BEEF-vdW predicts that L12 TiRh3 (uniaxial [111] strain of +1.5%) has a lowest optical phonon at the zone centre (negative if imaginary) of 155.9 cm⁻¹. HSE06 predicts that In4Ga3N3As4 (R3m) has a theoretical band gap of 0.0 eV. r2SCAN predicts that manganese aluminum silicide (Mn2AlSi) (Immm, #71) has a density of states within about 0.4 eV of the Fermi level of 0.423 states/eV per atom, a spin polarisation near the Fermi level of -32.78 % and a largest spin moment on one atom of 2.529 μB. r2SCAN+D3(BJ) gives CaZn2SO6 (R-3) a volume of 11 Å³/atom.